Simulation summary

Formula; Symmetry; Case; Theory; Result
PdZn₅; Amm2, orthorhombic; -; r2SCAN; atomic volume 14 Å3/atom
Ga₅N₂P₂As; Imm2, orthorhombic; (100) surface plane, 5.5 Å film; PET-MAD-S 1.6+D3(BJ) (machine-learned potential); E_surf 1.2 J/m²
Rb₂CuAgHfTe₄; C222, orthorhombic; -; MN15; theoretical band gap 3.2 eV
FeB-type TiSi; Pnma, orthorhombic; -; r2SCAN+D3(BJ)-ATM; density of states within about 0.4 eV of the Fermi energy 0.364 states/eV per atom
Cu₂Sn₃; P6₃/mmc, hexagonal; -; PET-OMat-S (machine-learned potential); E_form 0.0 eV per atom
K₂SrZn₂S₄; C2/m, monoclinic; (010) surface plane, 8.0 Å film; PBEsol; CBM depth below vacuum 2.7 eV
PtNi₄CuAl₆; P4mm, tetragonal; Al_Ni⁰ (site 1 of 4), 24-atom cell; r2SCAN; density of states within about 0.4 eV of the Fermi energy 0.305 states/eV per atom
NiCu₃Al₃; R3m, rhombohedral; (112̄0) surface plane, 4.0 Å film; HSEsol; theoretical band gap 0.0 eV
Ca₂MgSbBi; Cmc2₁, orthorhombic; V_Mg⁰, 30-atom cell, from the pure elements; PET-MAD-S 1.6+D3(BJ) (machine-learned potential); energy of formation 2.0 eV
NiRe₂O₈; P3̄m1, trigonal; sheet, 2 layers; vdW-DF2; net magnetization 0.2 μ_B/atom
Cu₈GaAl₂; P1̄, triclinic; Au_Cu (site 3 of 4), 1 in 24; HSE12; density of states within about 0.4 eV of the Fermi energy 0.199 states/eV per atom
ZrTi4VN6; P1; neutral Ti vacancy (site 3 of 4), 36-atom cell; vdW-DF-cx; density of states within about 0.4 eV of the Fermi energy 0.406 states/eV per atom
PtPd9Ag2; P4/mmm; -; r2SCAN; density of states within about 0.4 eV of the Fermi energy 1.263 states/eV per atom
MgBeSe₂; Cm, monoclinic; Po_Se (next to 1 Be), 1 in 24; PBEsol0; "theoretical largest energy gap near the Fermi level 3.768 eV; theoretical highest occupied to lowest unoccupied eigenvalue gap 3.768 eV"
SrRhAs; P213; (001) surface, 13.0 Å film; r2SCAN; "average nearest-neighbour interatomic distance 2.577 Å; extent of the slab's atomic coordinates along the surface normal 11.40 Å; min. internuclear distance 2.325 Å"
Cu4ZnCdAl2Te8; Amm2; -; r2SCAN; atomic volume 28 Å3/atom